DFT results

Q: What does r2SCAN+rVV10 on rescaled PBEsol geometries give for the (112) surface of Pt (Fm-3m) (unreconstructed, vicinal to (111)) (remark: not checked against measurements)?
A: The work function is 5.7 eV.
As measured, Pt (Fm-3m) has a work function of 5.36 eV (approximate value).